Computed values

Within r²SCAN, RbGaO2 (I-42d) is found to have a ΔHf of -2.01 eV/atom.